DFT results

At the LAK with a full core hole on r2SCAN geometries level, an O atom (neighbours Ga at 1.86 Å (which has 4 O), Ga at 1.88 Å (5 O), In at 2.22 Å (6 O)) in amorphous InGaZnO4 quenched at 270 K/ps (quenched structure 7, no defects, broadening of 1 eV, energy axis shifted so the ZnO peak matches experiment) (remark: such values missed their lab check; a learned potential made the glass) shows an oxygen K-edge XAS onset (0.25 Mb cross-section threshold) of 532.48 eV, a center of mass of the O K-edge XAS spectrum between 528 and 548 eV of 538.50 eV, an O K-edge XAS peak position (1st of 3 peaks) of 534.5 eV, an O K-edge absorption peak energy (2nd of 3 peaks) of 539.4 eV and an O K-edge XANES peak position (peak 3 of 3) of 546.1 eV.